Simulation summary

[r2SCAN+U] HgV2P4O14 in P-1: calculated smallest direct gap = 1.37 eV, calculated band gap including spin-orbit coupling = 1.22 eV
[r2SCAN+rVV10] HgRbCsBr4 in P2_1/m: calculated smallest direct gap = 2.66 eV, calculated band gap including spin-orbit coupling = 2.60 eV